Calculated properties

At the GGA-PBEsol level, hexagonal Sr2PtAgAs2 [P-6m2, no. 187] (remark: without LO-TO splitting) shows a highest-frequency Γ mode without LO–TO splitting of 218 cm-1.

According to HSEsol, NiSnBr6 [R3] has a calculated bandgap energy of 2.66 eV.

At the r2SCAN meta-GGA level, the orthorhombic platinum silicide(010) surface (3.6 Å film) (remark: doubtful) shows a density of states within about 0.4 eV of the Fermi energy of 0.506 states/eV per atom.

At the SevenNet-0 (machine-learned potential) level, I substituting for Te in trigonal Te [P3121] (1 in 27) (remark: doubtful: it includes the strain energy of another functional's geometry) shows a substitution energy of -0.08 eV.